First-principles data

Formula	Symmetry	System	Method	Remark	Result
Ag2ZnSiTe4	I-42m	-	PBEsol+D3(BJ)	-	calculated ε(lowest unoccupied) − ε(highest occupied) 0.060 eV
PbTi3O7	P21/m	Ag(Pb), site fraction 1/4	PBEsol0	-	calculated ε(lowest unoccupied) − ε(highest occupied) 1.726 eV; total spin magnetic moment of the cell 1 μB; highest spin magnetic moment among all atomic sites 0.534 μB
MoSeTe	P-3m1	neutral Va(Se) (site 2 of 2), 36 atoms per supercell	HSE06	-	calculated ε(lowest unoccupied) − ε(highest occupied) 0.000 eV
Al3GaSb3As	R3m	Sn(Sb), 16.7% Sn doping	SCAN	-	calculated ε(lowest unoccupied) − ε(highest occupied) 0.000 eV
Sc7InN8	Pmmm	C(N) (site 2 of 5), site fraction 1/16	HSE06	-	calculated ε(lowest unoccupied) − ε(highest occupied) 0.000 eV
Cd2SSe	P-4m2	P(Se), site fraction 1/8	HSE06	-	calculated ε(lowest unoccupied) − ε(highest occupied) 0.000 eV
In4GaPAs4	Cm	-	PBEsol+D3	doubtful: the k-points may have missed a band edge, or a crossing of bands	calculated ε(lowest unoccupied) − ε(highest occupied) 0.045 eV
B-tantala	-	Cd(Ta), site fraction 1/8	r²SCAN+rVV10	-	calculated ε(lowest unoccupied) − ε(highest occupied) 0.526 eV
hexagonal InGaO3	P63/mmc	Re(Ga), 25% Re doping	PBEsol+SOC	-	calculated ε(lowest unoccupied) − ε(highest occupied) 0.000 eV
stannite copper cadmium tin selenide	I-42m	Fe(Sn), site fraction 1/4	r2SCAN	-	calculated ε(lowest unoccupied) − ε(highest occupied) 0.000 eV
Ta5Nb2N7	P-6m2	W substituting for Nb, 16.7% W	r2SCAN	-	calculated ε(lowest unoccupied) − ε(highest occupied) 0.000 eV
In4NP3	R3m	Pb(In) (site 6 of 8), 12.5% Pb doping	HSE06	-	calculated ε(lowest unoccupied) − ε(highest occupied) 0.000 eV